{"formula": "Al(CH3)2(a) → Al(CH3)(a) + CH3(a) on the rhodium (211) surface", "xc": "optB88-vdW//rev-vdW-DF2", "remark": "this method puts whole depositions too far uphill", "ΔrE for separately adsorbed species [eV]": -0.67}
{"formula": "gas-phase reaction SeCl(SMe) → SeCl + SMe", "xc": "ωB97M(2)//PBE0-D3(BJ)", "remark": "not checked against measurements", "ΔH_diss(298 K) of the bond [kJ mol⁻¹]": 240.3}
{"formula": "Ta(C2H3O2)(OH)5⁻ (aq)", "case": "octahedral, singlet, ligand bound by 1 carboxyl O; ligand, in any protonation state: acetate", "xc": "ωB97M-V/SMD//B3LYP-D4 with no outer waters", "highest occupied orbital eigenvalue εH [eV]": -10.180, "E_LUMO (possibly a diffuse state) [eV]": 0.841, "implicit-solvent free energy of solvation [kJ mol⁻¹]": -284.8, "μ about the COM [D]": 7.38}
{"formula": "aqueous Si–N hydrolysis of the Si(OH)3-NH2 cluster model of SiN_x with water as the attacking species", "case": "no further explicit waters, etchant at 1 mol/L, associative path", "xc": "ωB97M-V/SMD//B3LYP-D4", "remark": "this method missed its lab check; the change with temperature is unreliable; ωB97M-V's Si-N barriers are far below those from measured etch rates", "overall free-energy barrier ΔG‡ (80 °C, largest climb from the reactants or any earlier minimum) [kJ mol⁻¹]": 95.5, "log10(k_Eyring/s⁻¹) per bond at 80 °C in pure water": -1.3, "overall free-energy barrier ΔG‡ (160 °C, largest climb from the reactants or any earlier minimum) [kJ mol⁻¹]": 103.4, "log10(k_Eyring/s⁻¹) per bond at 160 °C in pure water": 0.5}
{"formula": "GaN", "sg": "F-43m", "case": "shifted antiphase boundary on (110)", "xc": "PBEsol on r2SCAN geometries", "remark": "not checked against measurements", "planar fault energy [mJ/m²]": 1257}
{"formula": "amorphous form of InGaZnO4", "case": "O atom (bonded to 1 In, 1 Ga and 1 Zn; 2.49 Å from the defect) at interstitial H (charge -1; as a hydroxyl; nearest metals Zn at 2.6 Å, Zn at 2.7 Å, In at 2.7 Å, Ga at 3.1 Å and Ga at 3.3 Å)", "xc": "r2SCAN", "remark": "not checked against measurements; a learned potential made the glass; metals trap two of the electrons, and in HSE06 such forms are almost never as stable as charge +1; includes a lasting rearrangement of the glass; without the cell's charged background, about 0.2 eV higher per unit of positive charge; with the core hole its sign may differ", "ΔEB(O 1s, initial state) with respect to the pristine-film O average [eV]": -0.05, "initial-state oxygen 1s core-electron binding energy minus that of the same atom without the defect [eV]": -0.01}
{"formula": "free pair of neutral technetium and bismuth atoms", "case": "lowest state found, E_int/Vnn, with Vnn the nuclear repulsion energy", "xc": "scalar-relativistic r2SCAN", "remark": "not checked against measurements", "screening function φ(0.4 Å)": 0.0627, "screening function φ(0.45 Å)": 0.0493, "screening function φ(0.5 Å)": 0.0395, "screening function φ(0.6 Å)": 0.0264, "screening function φ(0.7 Å)": 0.0179, "screening function φ(0.8 Å)": 0.0122}
{"formula": "isolated slab with 8 metal-atom layers built from bulk P21/c ZrO2 in the (-101) orientation", "case": "HF coverage of 1 per 35 Å² on each side", "xc": "r2SCAN+rVV10", "remark": "not checked against measurements; sensitive to the arrangement of H; the k-mesh can miss a band edge", "energy from the valence band maximum to the vacuum level (average of both surfaces) [eV]": 7.63, "mean of the top- and bottom-surface EAs [eV]": 3.35, "computed energy band gap (counting any surface states) [eV]": 4.28}
{"formula": "amorphous Al2O3 with 7.2 OH per nm²", "case": "H2 adsorbed on a full inhibitor layer of pivalic acid (bound by tBuCOOH + OH* → C5H9O2* + H2O; 3.6 per nm²), 1.11 nm² cell", "xc": "transition-state theory on r2SCAN+rVV10", "remark": "this method missed its lab check on layers' densities and losses; one patch of a glass that a learned potential made; the slab has a lower form", "log10 of the desorption prefactor of the molecularly adsorbed species in s⁻¹ at 250 °C": 11.9, "log10(k_des/s⁻¹) for molecular desorption at 150 °C": 12.6, "log10(k_des/s⁻¹) for molecular desorption at 250 °C": 12.5, "log10(k_des/s⁻¹) for molecular desorption at 350 °C": 12.4, "log10(k_des/s⁻¹) for molecular desorption at 450 °C": 12.3}
{"formula": "dissociative electron capture by gaseous CBrI3 to give CI3⁻ and atomic bromine", "xc": "ωB97M-V//ωB97X-D3(BJ)", "remark": "not checked against measurements", "minimum energy thermochemically required for the reaction at 0 K [eV]": -0.23}
{"formula": "the reaction SiHCl2* → SiHCl* + Cl* on Si-terminated C54-TiSi2(111)", "xc": "harmonic transition-state theory on r2SCAN+rVV10//rev-vdW-DF2", "remark": "the same calculation in rev-vdW-DF2 missed its lab check on barriers", "log₁₀ of the forward rate constant kf (s⁻¹) at 200 °C": 10.5, "log₁₀ of the forward rate constant kf (s⁻¹) at 300 °C": 10.8, "log₁₀ of the forward rate constant kf (s⁻¹) at 400 °C": 11.1, "log10 of the reverse rate coefficient in s⁻¹ per surface site at 300 °C, for unit coverages of the reacting species": 9.8}
{"formula": "AlMe3 adsorbed on θ-TaN(0001), with a full layer of NH in the places of the next N", "case": "coverage 1.12 per nm², intact", "xc": "r2SCAN+rVV10", "remark": "an idealized termination", "net atoms-in-molecules (Bader) charge on the adsorbate [e]": 0.03, "change in work function on adsorption (ΔΦ) [eV]": 1.57}
{"formula": "clean AlN(000-1)-(2×2) with Al adatoms", "case": "reaction H2(g) → H* + H* (dissociative adsorption; H goes to the Al adatom and H to the N rest atom) at an adatom and the nearest rest atom (bare Al and bare N), cell cross-section 1.00 nm² parallel to the surface", "xc": "ωB97M-V//r2SCAN+rVV10", "remark": "not checked against measurements", "energy of adsorption before reaction, with negative values for bound states [eV]": -0.22, "reaction energy from separated reactants to product [eV]": -2.71}
{"formula": "bare Mo(110)", "case": "one impact of a neutral 15 eV Ar atom, incident along the normal, aimed at a point 0.1 Å from the middle of the widest gap between the top atoms, on a line that passes 1.56 Å from Mo at the top and 1.72 Å from Mo at the top, slab at 0 K, depths below the host's highest atom, negative above it", "xc": "r2SCAN molecular dynamics", "remark": "one trajectory, not a mean", "kinetic energy (KE) of the substrate atoms at a simulation time of 1.3 fs [eV]": 0.00, "kinetic energy (KE) of the substrate atoms at a simulation time of 8.9 fs [eV]": 0.00, "kinetic energy (KE) of the substrate atoms at a simulation time of 16.6 fs [eV]": 0.00, "kinetic energy (KE) of the substrate atoms at a simulation time of 24.4 fs [eV]": 0.01, "kinetic energy (KE) of the substrate atoms at a simulation time of 32.9 fs [eV]": 0.12, "kinetic energy (KE) of the substrate atoms at a simulation time of 41.6 fs [eV]": 1.38}
{"formula": "P substituting for Ni at the Σ5 (310)[001] symmetric tilt grain boundary in CsCl-type NiAl", "case": "one solute atom per 0.78 nm²", "xc": "r2SCAN", "remark": "not checked against measurements; the host has moments that may be an artifact", "ΔW_sep per solute atom (Rice-Wang), solute at the most stable site of either fracture surface, negative for embrittlement [eV]": -1.41, "segregation-induced change in ideal work of fracture per unit area, solute at its most stable site on either fracture surface [J m⁻²]": -0.29, "surface segregation energy from a substitutional site in bulk NiAl, solute at its most stable site on either fracture surface (negative if bound) [eV]": -3.57}
{"formula": "bare tungsten(110)", "case": "reaction HfCp(NMe2)3 → C11H22HfN3* + H* (by C-H scission; HfCp(NMe2)3 = (cyclopentadienyl)tris(dimethylamido)hafnium) at a full inhibitor layer of iodoethane (bound by EtI → C2H4* + I* + ½ H2; 2.7 per nm²), at a gas pressure of 10 Pa, in a 1.48 nm² simulation cell", "xc": "transition-state theory on r2SCAN+rVV10", "remark": "not checked against measurements; an unconfirmed saddle; the inhibitors move aside, over an unknown barrier; with estimated vibrations", "Ea(from adsorbed state, 250 °C) in the Arrhenius rate law [eV]": 0.64, "log10 of the forward prefactor in s⁻¹ at 250 °C, with the adsorbed state as the initial state": 8.2, "log10[k(250 °C)/s⁻¹] for the adsorbed precursor state reacting": 2.0, "base-10 logarithm of the reactive sticking coefficient, 250 °C": -10.8}
{"formula": "the gas-phase ion-pair formation e⁻ + phenol → Ph⁺ + OH⁻ + e⁻", "xc": "B2GP-PLYP-D3(BJ)//ωB97X-D3(BJ)", "remark": "not checked against measurements", "minimum energy thermochemically required for the reaction at 0 K [eV]": 11.13}
{"formula": "2H-phase WS2 (P63/mmc) with 12.5% substitution of Nb for W (dopant density 2.3×10²¹ cm⁻³)", "case": "periodically doped bulk layered solid, neutral dopants, cell held at the pristine r2SCAN+rVV10 size and shape, no spin-orbit interaction", "xc": "HSE06 on r2SCAN+rVV10 geometries", "remark": "not checked against measurements", "ΔEV on doping (host-core aligned) [eV]": 0.321, "remaining spectral weight at the top of the valence band [%]": 94, "Nb-projected weight of the valence-band edge [%]": 12, "conduction-band shift ΔEc relative to the undoped crystal, aligned at the host cores [eV]": 0.112, "CBM spectral weight [%]": 95, "niobium character of the conduction band edge [%]": 2.6}
{"formula": "a-SiO2 with an OH site density of 4.1 sites/nm²", "case": "tetrakis(tert-butoxo)hafnium adsorbed on a full inhibitor layer of bis(dimethylamino)dimethylsilane (bound by SiMe2(NMe2)2 + H* → SiC4H12N* + C2H7N; 2.1 per nm²), cell footprint 1.45 nm²", "xc": "transition-state theory on rev-vdW-DF2//r2SCAN+rVV10", "remark": "not checked against measurements; crowded by its periodic images; one patch of a glass that a learned potential made; the slab has a lower form; with estimated vibrations", "log10(k_des/s⁻¹) for molecular desorption at 150 °C": 11.9}
{"formula": "polar orthorhombic ZrO2 (space group 29) with cation-site Y at 6.25% and compensating O vacancies on 1.56% of the O sublattice", "case": "in-plane lattice fixed to the polar phase's (001) plane at -1% biaxial strain, most stable orientation of this phase, one Zr30Y2O63 special quasirandom structure", "xc": "r2SCAN+rVV10", "volume/cation [Å^3]": 33.80, "mean biaxial stress (tension positive) [GPa]": -4.5}
{"formula": "reaction Ru(C6H6)* → Ru(cyclo[CCHCHCHCHCH])* + H* on Al-terminated RuAl(100)", "xc": "RPBE//rev-vdW-DF2", "activation energy from the adsorbed reactant [eV]": 2.36}
{"formula": "gas-phase dissociation Mo(tBu)F5⁻ → MoF5⁻ + tBu", "xc": "ωB97M-V//ωB97X-D3(BJ)", "remark": "not checked against measurements", "dissociation energy D_0 [eV]": 1.05}
{"formula": "an isolated pair of neutral Rh and Ir atoms", "case": "lowest electronic state found, head-on collision, by centre-of-mass energy", "xc": "scalar-relativistic LDA", "remark": "not checked against measurements", "minimum internuclear distance at a collision energy of 300 eV [Å]": 0.957, "minimum internuclear distance at a collision energy of 1000 eV [Å]": 0.731, "minimum internuclear distance at a collision energy of 3000 eV [Å]": 0.538}
{"formula": "zincblende GaAs", "sg": "F-43m, No. 216", "case": "F substitutional on As, charge +1, spin 1/2, about Cs symmetry, nucleus: Ga with 3 As at 2.40 to 2.42 Å, 4.21 Å from the atom with the most spin", "xc": "HSE06", "remark": "this charge is never the stable one; the isotropic part lacks core polarization", "gallium-69 hyperfine parameter along the principal axis of weakest coupling [MHz]": 15.6, "intermediate-magnitude principal value of the ⁶⁹Ga hyperfine tensor [MHz]": 16.2, "principal value of A(⁶⁹Ga) with the greatest magnitude [MHz]": 60.4}